According to r2SCAN meta-GGA, the point defect S(B) (6-fold site) in Ru2B3 (P63/mmc, no. 194) (1 out of 24) has a density of electronic states g(E) within roughly 0.4 eV on either side of the Fermi level of 0.274 states/eV per atom.
At the MACE-MPA-0 (machine-learned potential) level, BaPdP (I41md, no. 109) shows a stiffness matrix element C44 of 26.30 GPa, a Hill-averaged Poisson ratio of 0.313, a polycrystalline longitudinal sound velocity of 3.995 km s⁻¹, a polycrystalline transverse sound velocity of 2.084 km s⁻¹ and a Debye temperature from elastic wave velocities of 238.9 K.
According to r2SCAN meta-GGA, CoCu2 (P-6m2) has a unit-cell parameter a of 2.492 Å, a c lattice constant of 12.62 Å, a mass density of 9.103 g/cm³, a ⟨d_NN⟩ of 2.492 Å and a closest atom–atom distance of 2.492 Å.
At the DFT (PBEsol) level, a neutral Ga vacancy in GaAl3P4 (Pmm2) (under -0.75% of biaxial strain in the (100) plane ({110} on the underlying cubic axes), 32-atom cell) (remark: doubtful: the moment doesn't fit the electron count, so bands are partly filled on this k-mesh) shows a net μ_spin per cell of 1.889 μ_B and a largest local spin magnetic moment μ_spin of 0.167 μ_B.
At the DFT (PBEsol) level, the point defect Si(Ga) (5-fold site) in CaPt4Ga6 (P-6m2, no. 187) (1 out of 18) shows a density of electronic states g(E) within roughly 0.4 eV on either side of the Fermi level of 0.352 states/eV per atom.
According to LAK, a neutral vanadium-on-aluminum antisite defect in Zr2V3Al (R-3m, no. 166) (24-atom supercell, referenced to the pure elements) (remark: doubtful: it includes the strain energy of another functional's geometry) has a formation energy of 0.7 eV.
At the WC level, Mg4AgIn5 (P4/mmm, no. 123) shows a density of electronic states g(E) within roughly 0.4 eV on either side of the Fermi level of 0.376 states/eV per atom.
According to r2SCAN meta-GGA, RhCu5Al6 (Cmmm, no. 65) has a volume per atom of 13 Å^3/atom.
According to HSE06 hybrid DFT, the point defect Mo(Ti) (site 1 of 3) in Ti5Si (Cmmm, no. 65) (1 out of 30) has a substitutional energy of 0.6 eV.
According to HSE06 hybrid DFT, the point defect N(i) (q = 0) in Mg3Pt12Ag (P4/mmm, no. 123) (supercell size: 32 atoms) has a density of electronic states g(E) within roughly 0.4 eV on either side of the Fermi level of 0.575 states/eV per atom.
At the DFT (PBEsol) level, the point defect Zn(Al) in Ag5Al (Pmmn, no. 59) (1 out of 4) shows a density of electronic states g(E) within roughly 0.4 eV on either side of the Fermi level of 0.293 states/eV per atom.
According to HSE06 hybrid DFT, the (100) surface of Au8Zn2Sn (C2/m, no. 12) (thickness t = 7.1 Å) has a density of electronic states g(E) within roughly 0.2 eV on either side of the Fermi level of 0.243 states/eV per atom.